Task: estimate the r2SCAN result for CsCl-type HfPd.
Answer: crystal density 13.06 g cm⁻³, E_compound − E_competing phases 87 meV per atom, cohesive energy 5.83 eV per atom and electronic density of states at the Fermi level N(EF) 0.83 per eV per atom

Task: estimate the PBE result for HB3O5 (P21).
Answer: crystal density 2.99 g cm⁻³ and cohesive energy 6.12 eV per atom

Task: estimate the r2SCAN result for Cs2 Pd1 Te2 (Immm, #71).
Answer: crystal density 5.34 g cm⁻³, E_compound − E_competing phases -17 meV per atom and cohesive energy 2.98 eV per atom

Experiment gives Cu2SnS3 (Cc) a density of 4.708 g/cm³ (monoclinic, X-ray density).
Q: What does r2SCAN give for monoclinic Cu2SnS3?
A: The crystal density is 4.73 g cm⁻³, the E_compound − E_competing phases is 20 meV per atom and the cohesive energy is 3.72 eV per atom.

Q: What does r2SCAN give for Al2 La1 Na3 P4 (P2/m, #10)?
A: The crystal density is 2.83 g cm⁻³, the E_compound − E_competing phases is 29 meV per atom and the cohesive energy is 3.67 eV per atom.

Task: estimate the r2SCAN result for Au2 Hf2 In1 (P4_2/mnm, #136).
Answer: crystal density 14.46 g cm⁻³, E_compound − E_competing phases 23 meV per atom, cohesive energy 4.91 eV per atom and electronic density of states at the Fermi level N(EF) 0.37 per eV per atom

Q: What does r2SCAN give for Bi1 Mg1 Na1 (P-62m, #189)?
A: The crystal density is 5.14 g cm⁻³, the E_compound − E_competing phases is 79 meV per atom, the cohesive energy is 2.15 eV per atom and the electronic density of states at the Fermi level N(EF) is 0.04 per eV per atom.

When UTi2O6 (C2/m) is measured, the density is 6.36 g/cm³ (brannerite, single crystal, X-ray density).
Task: estimate the r2SCAN+U result for UTi2O6 (C2/m).
Answer: crystal density 6.30 g cm⁻³ and E_compound − E_competing phases -12 meV per atom